Simulation summary

DFT (r2SCAN) run on rhombohedral ThVN3(02-21) slab (R3c) finished: γ_surf = 1.52 J/m2
r2SCAN+rVV10 run on cubic ordered BiSb0.5As0.5(210) slab (Fd-3m) (remark: perhaps lowered by a distortion) finished: γ_surf = 0.49 J/m2
DFT (r2SCAN) run on monoclinic TlBaLaSi3O9(110) slab (Cc) finished: γ_surf = 0.68 J/m2
DFT (r2SCAN) run on LiAl(CN2)2 (Pbcn), (021) surface finished: γ_surf = 0.60 J/m2
DFT (r2SCAN) run on orthorhombic ordered Ge0.5Si0.5C(100) slab (Pmc2_1) finished: γ_surf = 2.57 J/m2
DFT (r2SCAN) run on Mn3Pt (P63/mmc), (10-10) surface finished: γ_surf = 1.73 J/m2
DFT (r2SCAN) run on monoclinic Cu2Be13Te14(010) slab (Pm) (remark: may be polar) finished: γ_surf = 0.44 J/m2
DFT (r2SCAN) run on monoclinic GaSI7(102) slab (Pc) (remark: may be polar) finished: γ_surf = 0.11 J/m2
r2SCAN+rVV10 run on tetragonal CdAs4(102) slab (P4_12_12) finished: γ_surf = 0.67 J/m2
DFT (r2SCAN) run on tetragonal ordered Ga0.5Al0.5Sb(100) slab (P-4m2) finished: γ_surf = 0.61 J/m2
DFT (r2SCAN) run on ThCuPSe (P3m1), (0001) surface (remark: may be polar) finished: γ_surf = 0.39 J/m2
r2SCAN+rVV10 run on orthorhombic Rb4Pd2PoSe2S(001) slab (Pmm2) (remark: may be polar) finished: γ_surf = 0.49 J/m2